Computed values

formula, space group, theory, result
Sr2Pd5Au5, Pmmm, r²SCAN, Fermi-level DOS projected onto Sr 4d orbitals (per eV per Sr atom) 0.11; Fermi-level DOS projected onto Pd 4d orbitals (per eV per Pd atom) 0.43; Fermi-level DOS projected onto Au 5d orbitals (per eV per Au atom) 0.073
NiV₂Ge, "P2₁/m, no. 11", r²SCAN, Fermi-level DOS projected onto V 3d orbitals (per eV per V atom) 0.74; Fermi-level DOS projected onto Ni 3d orbitals (per eV per Ni atom) 0.53; Fermi-level DOS projected onto Ge 4s orbitals (per eV per Ge atom) 0.013; Fermi-level DOS projected onto Ge 4p orbitals (per eV per Ge atom) 0.13